DFT-r2SCAN predicts that B3Al2P2Sb3 in R3m, rhombohedral has an electron effective mass of 0.34 m0. DFT-r2SCAN predicts that BaAlGaSe4 in Ama2, orthorhombic has an electron effective mass of 0.46 m0. DFT-r2SCAN gives Mg2Sn2Se3Te in Cm, monoclinic an electron effective mass of 0.28 m0. DFT-HSE06 gives ordered CaSe0.25Te0.75 in R3m, rhombohedral an electron effective mass of 0.31 m0. EV93 gives PbZnTe2 in P-4m2, tetragonal an electron effective mass of 0.96 m0. PBEsol+SOC gives LuFCl2 in C2/c, monoclinic an electron effective mass of 0.94 m0. DFT (LDA) gives BaInAs in P3m1, trigonal an electron effective mass of 0.46 m0. AK13 gives In5GaSb6 in P31m, trigonal (remark: doubtful: the gap is so narrow that the bands may be inverted) an electron effective mass of 0.02 m0. DFT-PBEsol gives Ag3SO4F in P-43m, cubic an electron effective mass of 0.41 m0. DFT-r2SCAN gives Zn2SiO4 (zinc orthosilicate) in P-3m1, trigonal an electron effective mass of 0.34 m0. r2SCAN+D4 gives RbAuH2I4 in I222 an electron effective mass of 0.41 m0. DFT-PBEsol gives KInS2 in I-4m2, tetragonal an electron effective mass of 0.23 m0.